DFT results

Within SevenNet-l3i5 (machine-learned potential), monoclinic HfTiZrNbO8 (space group No. 3) is found to have a ΔH_f of -3.1 eV atom⁻¹.
monoclinic Cd3MnZn2O6 (space group No. 8) was studied in DFT-PBE, where its ΔH_f equals -1.2 eV atom⁻¹.